First-principles data

| Formula | Symmetry | Theory | r²SCAN energy gap with spin-orbit interaction [eV] |
|---|---|---|---|
| IO4PbTc | C2/m | r2SCAN+SOC | 1.28 |